First-principles data

- CdZnGeO4 (Imma): MACE-MPA-0 (machine-learned potential) formation energy -1.56 eV/atom
- ordered Al0.5In0.25Ga0.25Se, neutral Se monovacancy (next to 2 Al and 1 Ga) in a sheet, cell size N_atoms = 32: HSE06@PBE theoretical widest gap near the Fermi level 1.681 eV, theoretical gap between filled and empty levels 1.681 eV
- alpha-LiGaO2(11-20) slab (R-3m), d_slab = 8.7 Å: PBEsol electron affinity 3.35 eV
- RuNi2Al3 (P2/m): PET-OMat-S (machine-learned potential) volume 12.6 Å³/atom
- ordered Sn0.375Si0.625 (P-43m), neutral Si monovacancy (next to 1 Si and 3 Sn), cell size N_atoms = 32: HSE06 theoretical gap between filled and empty levels 0.000 eV
- ordered Sn0.5Ge0.5O2(010) slab (P21/c), d_slab = 9.4 Å: HSE06@PBE ionization energy 9.40 eV
- PbF4 (I4/mmm), two-dimensional crystal, 1-layer: LDA mean electron effective mass 1.07 m_e
- BiAsO4 (I41/a), neutral Bi monovacancy, cell size N_atoms = 24: PBE0 (remark: doubtful: the moment doesn't fit the electron count, so bands are partly filled on this k-mesh) theoretical widest gap near the Fermi level 3.725 eV, theoretical gap between filled and empty levels 0.000 eV, net spin moment of the cell 0.500 μB, largest spin moment on one atom 0.160 μB